First-principles data

r2SCAN+rVV10 run on Si₄₄O₆₆ model of amorphous SiOₓ with x = 1.5, reaction Si-Si + H2 → Si-H + H-Si of one molecule with one Si-Si bond, at one 2.36 Å bond picked for a low transition state and for a low product, with the attacked Si bonded to 2 O and 2 Si, and the leaving Si to 2 O and 2 Si at angles of 100°, 101° and 108° to the bond, with the molecule beside it, before it reacts (remark: the glass is a bond-switching model) finished: separation between the attacked Si and the departing Si = 2.37 Å, distance between the attacked Si and the attacking H of the molecule = 2.86 Å, distance between the attacking H of the molecule and the transferred H = 0.75 Å, separation between the departing silicon and the hydrogen being transferred = 2.62 Å